- CCHCCHCHO(ads) on Ru(0001): r2SCAN+rVV10//rev-vdW-DF2 (remark: the same calculation in rev-vdW-DF2 missed its lab check) ΔE_form with CH4, H2O and H2 gases as the energy reference 5.05 eV
- gaseous Ni(NH2), name: amidonickel: ωB97M-V//ωB97X-D3(BJ) GS spin multiplicity 2
- monoclinic hafnium dioxide [P21/c], carbon interstitial, net spin moment: 1 μB for charge -1, 0 μB for charge -2, metastable defect configuration for charge -1: DFT (r2SCAN) (remark: one charge is never the lowest (negative U); such values missed their lab check) free-to-bound emission linewidth at 0 K (electron capture in charge state -1) 0.50 eV
- gas-phase reaction In(MeCp)3 → In(MeCp)2 + MeCp: a collision-limit estimate on ωB97M-V//PBE0-D3(BJ) (remark: not checked against measurements; a species has a lower, rearranged form) upper bound on log10(k∞/s⁻¹) at 200 °C -1.5, upper bound on log10(k∞/s⁻¹) at 300 °C 2.5, upper bound on log10(k∞/s⁻¹) at 400 °C 5.3
- SiO2(101) (α-cristobalite, 4.9 F/nm²), etch step (*O)3SiF + H2O(g) → (*O)2SiF(OH) + *OH (H2O breaking the Si-O back bond), cell area 1.63 nm²: HSE06-D3(BJ)//r2SCAN+rVV10 theoretical E_gap (thin slab, incl. surface states, before reaction) 8.23 eV, highest occupied orbital energy of the initial slab on the absolute vacuum scale -10.3 eV, slab conduction band minimum (CBM) including surface states, relative to vacuum, before reaction -2.07 eV, theoretical transition-state bandgap of the thin slab with surface states 8.00 eV, theoretical electronic band gap of the product-adsorbed thin slab, with surface states included 8.14 eV
- amorphous InGaZnO4 surface model (OH coverage = 6.9 nm⁻²), band of the O-H stretch of weakly hydrogen-bonded OH bonded to Ga (one mode per cell), 1.2 nm² surface cell: DFT (PBEsol) (remark: one small patch, and a learned potential made the glass) average interatomic distance in the bonds that stretch 0.985 Å
- clean Cu(111), reaction Hf(OtBu)4 → C16H35HfO4* + H* (by C-H scission; Hf(OtBu)4 = tetrakis(tert-butoxo)hafnium) at a full inhibitor layer of 3-hexyne (bound by hexyne → C6H9* + ½ H2; 2.7 per nm²), less one molecule per cell,, surface cell area 1.48 nm²: optB88-vdW//r2SCAN+rVV10 (remark: not checked against measurements; the inhibitors move aside, over an unknown barrier) transition-state energy relative to the separated reactants 0.67 eV, activation barrier from the adsorbed state 2.04 eV, increase in TS energy caused by the inhibitor, relative to the uninhibited surface, each at its best site 0.52 eV, final-state energy with products adsorbed, relative to reactants at infinite separation -0.18 eV
- tetragonal PtPb4 [P4/nbm], r2SCAN-relaxed structure: PBEsol + Boltzmann transport with a constant mean free path (remark: the same calculation in r2SCAN missed its lab check; the mean Hall coefficient's sign depends on the scattering that is assumed) Hall carrier concentration nH at 295 K (from the magnitude of the mean RH) 1.90 ×10²² cm⁻³, μH/λ at 295 K (mean free path λ in nm) 2.13 cm² V⁻¹ s⁻¹